Computed values

- triclinic Na$_5$CoO$_4$F$_2$ (P$\bar{1}$): DFT-r2SCAN net magnetization 0.00 μ_B/atom
- Li5O(BO3) (P1): DFT-r2SCAN V/N 9.0 Å³/atom
- monoclinic SrLaCrRuO$_6$ (P2$_1$): DFT-r2SCAN maximum local magnetic moment 2.22 μB
- rhombohedral CaPt(BO$_3$)$_2$ (R$\bar{3}$): r2SCAN+rVV10 crystal density 5.57 g/cm³, formation energy ΔE$_{cp}$ relative to the most competing phases 14 meV atom⁻¹, cohesive energy E$_c$ 6.07 eV/atom
- cubic SrPuF$_6$ (Fm$\bar{3}$m): DFT-r2SCAN crystal density 3.89 g/cm³, cohesive energy E$_c$ 5.22 eV/atom
- hexagonal Rb$_2$PuCl$_6$ (P6$_3$mc): r2SCAN+rVV10 (remark: the magnetic order is undecided) maximum local magnetic moment 3.85 μB, J$_s$ 0.17 T, lowest energy among non-FM spin configurations, referenced to FM 0.0 meV per magnetic atom
- monoclinic LiCo$_2$O$_3$ (C2/m): r2SCAN+U maximum local magnetic moment 2.57 μB, J$_s$ 0.00 T, lowest energy among non-FM spin configurations, referenced to FM -24 meV per magnetic atom
- rhombohedral KLuHgTe$_3$ (R$\bar{3}$m): DFT-r2SCAN crystal density 6.29 g/cm³, formation energy ΔE$_{cp}$ relative to the most competing phases 33 meV atom⁻¹, cohesive energy E$_c$ 3.16 eV/atom